Simulation summary

compound	symmetry	case	functional	remark	result
Si	-	tellurium–vacancy pair (V(Si)–Te(Si)), charge -1, spin 1/2, about Cs symmetry, nucleus: Si with 3 Si at 2.35 to 2.36 Å and 1 Te at 2.62 Å, 4.52 Å from the atom with the most spin, mean of 2 alike	PBEsol on HSE06 geometries	-	atomic spin population (Voronoi partitioning) 0.021 electrons
monoclinic HfO2	P21/c	Al on Hf's site next to N on O's site, charge -1, spin 1/2, on the O site with 3 Hf at a mean 2.08 Å, about C1 symmetry, nucleus: Hf with 6 O at 2.04 to 2.27 Å and 1 N at 2.20 Å, 2.2 Å from the atom with the most spin	DD-PBE0 on HSE06 geometries	this charge is never the stable one	atomic spin population (Voronoi partitioning) -0.005 electrons
β-Si3N4	-	carbon-carbon pair (C(Si)–C(N)), charge 0, spin 1/2, on the N site with 3 Si at a mean 1.73 Å, about Cs symmetry, nucleus: Si with 3 N at 1.73 to 1.75 Å and 1 C at 1.86 Å, 1.86 Å from the atom with the most spin	PBEsol on HSE06 geometries	-	atomic spin population (Voronoi partitioning) 0.019 electrons
quartz (SiO2)	P3221	vacancy-fluorine pair (V(O)–F(O)), charge 0, spin 1/2, about C1 symmetry, nucleus: F with 1 Si at 1.59 Å, part of the defect, 2.83 Å from the atom with the most spin	PBEsol on HSE06 geometries	-	atomic spin population (Voronoi partitioning) 0.013 electrons
4H-SiC	-	vacancy-chlorine pair (V(Si)–Cl(C)), 4H polytype, charge +2, spin 3/2, on the hexagonal site of Si and the quasi-cubic site of C, about Cs symmetry, nucleus: Si with 4 C at 1.84 to 1.90 Å, 1.84 Å from the atom with the most spin	DFT-HSE06	a state with opposed spins is lower; the ground state is unsure	atomic spin population (Voronoi partitioning) 0.012 electrons; s contribution to the site's PAW-sphere spin magnetisation -0.004 electrons; p contribution to the site's PAW-sphere spin magnetisation -0.008 electrons; integrated d spin density inside the atomic PAW sphere 0.012 electrons